Computed values

Calculations on the point defect Ag(Ru) in MgRuIn₂ (Cmcm) (1 in 6) with DFT (r2SCAN) yield a density of states within about 0.4 eV of the Fermi level of 0.436 states/eV per atom. Calculations on Ge substituting for Sn in Ag3SnSe3 (R-3) (1 in 4) with hybrid DFT (HSE06) (remark: doubtful: the cells may differ in a second way, such as a distortion that only some of them made, so their differences needn't come from the stated change) yield a density of states within about 0.4 eV of the Fermi level of 0.078 states/eV per atom. With v2-sregTM, we obtain for the neutral point defect V(La) in LaFe (P6₃/mmc) (32-atom cell) a density of states within about 0.4 eV of the Fermi level of 1.070 states/eV per atom, a spin polarisation near the Fermi level of -9.29 %, a net spin moment of the cell of 18.54 μB and a largest spin moment on one atom of 1.403 μB. With DFT (r2SCAN), we obtain for vanadium incorporated on the titanium sublattice in TiMnGa₄ (P4/mmm) (1 in 4) (remark: doubtful: the cells may be in different spin or electronic states, so their differences needn't come from the stated change) a density of states within about 0.4 eV of the Fermi level of 0.426 states/eV per atom and a net spin moment of the cell of 3.541 μB. Calculations on Y₃Ni₂Au₂ (P1̄) with hybrid DFT (HSE06) yield a density of states within about 0.4 eV of the Fermi level of 0.477 states/eV per atom. With DFT (PBEsol), we obtain for the point defect Hf(Ta) (next to 8 Ta) in Ta₇Mo (Cmmm) (7.14% Hf) a density of states within about 0.4 eV of the Fermi level of 1.213 states/eV per atom. Calculations on Zr₂TaSi₂ (P4/mbm) with DFT (PBEsol) yield a density of states within about 0.4 eV of the Fermi level of 0.471 states/eV per atom, a shear modulus (Hill average) of 114.7 GPa, a Young's modulus (Hill average) of 280.4 GPa, an elastic constant C11 of 336.6 GPa, an elastic constant C12 of 88.78 GPa and an elastic constant C13 of 108.8 GPa. Calculations on MgWRh₆ (P4/mmm) with DFT (r2SCAN) yield a density of states within about 0.4 eV of the Fermi level of 0.795 states/eV per atom. With hybrid DFT (HSE06), we obtain for the point defect Ge(As) in Ag₂ZnAsS₄ (I4̄) (1 in 4) (remark: doubtful: the cells may differ in a second way, such as a distortion that only some of them made, so their differences needn't come from the stated change) a density of states within about 0.4 eV of the Fermi level of 0.140 states/eV per atom. With hybrid DFT (HSE06), we obtain for Ta2RuCo5 (Cmmm) a density of states within about 0.4 eV of the Fermi level of 0.328 states/eV per atom. With HISS, we obtain for the neutral point defect V(Ni) in Sr₂NiGe₂ (C2/m) (30-atom cell) a density of states within about 0.4 eV of the Fermi level of 0.419 states/eV per atom. Calculations on MoSe₂ (Pa3̄) with revTPSS yield a density of states within about 0.4 eV of the Fermi level of 0.347 states/eV per atom, a spin polarisation near the Fermi level of -38.58 % and a largest spin moment on one atom of 1.926 μB. With r2SCAN+rVV10, we obtain for the point defect Pt(Ni) in β1-Ni₃Si (1 in 24) a density of states within about 0.4 eV of the Fermi level of 0.588 states/eV per atom. Calculations on ZnInGa₃ (P1) with r2SCAN+SOC yield a density of states within about 0.4 eV of the Fermi level of 0.331 states/eV per atom. Calculations on the neutral point defect Oᵢ in Cs₂PbPdCl₆ (Fm3̄m) (40-atom cell) with DFT (r2SCAN) yield a density of states within about 0.4 eV of the Fermi level of 0.344 states/eV per atom. Calculations on the point defect Ta(Ti) in TiSe₂ (C2/m) (1 in 12) with HSEsol yield a density of states within about 0.4 eV of the Fermi level of 0.237 states/eV per atom.